DFT results

At the r2SCAN level, L21 Cu2ZrIn(1 1 1) (terminated by a half layer of In, with Cu beneath) shows a surface energy γ of 1.69 J m⁻². According to r2SCAN+rVV10, orthorhombic TlCdBr3(1 0 1) (Pnma) (Br-terminated, with Tl beneath) has a surface energy γ of 0.24 J m⁻². At the r2SCAN level, triclinic Na2Cu2Si4O11(0 0 1) (P-1) (O-terminated, with Cu beneath) shows a surface energy γ of 0.69 J m⁻². At the r2SCAN+rVV10 level, hexagonal Na6MnTe4(11-20) (P63mc) (terminated by Na (out of NaTe), with Te (out of NaTe) and Na beneath) shows a surface energy γ of 0.36 J m⁻². At the r2SCAN level, tetragonal Pd5SnAs(1 0 0) (P4/mmm) (terminated by a half layer of Pd2Sn, with Pd3As beneath) shows a surface energy γ of 1.18 J m⁻². At the r2SCAN level, monoclinic Na2PdF4(0 0 1) (P21/c) (F-terminated, with Na beneath) shows a surface energy γ of 0.33 J m⁻². According to r2SCAN, rutile TiO2(1 0 0) (P42/mnm) (O-terminated, with Ti beneath) has a surface energy γ of 0.94 J m⁻². When TiO2 (rutile, P42/mnm) is measured, the mean surface energy is 2.2 J/m² (anhydrous surface). At the r2SCAN+U level, the (001) surface of K2NaFeO3 (Cmme) (ending in half a plane of Na over K) shows a surface energy γ of 0.77 J m⁻².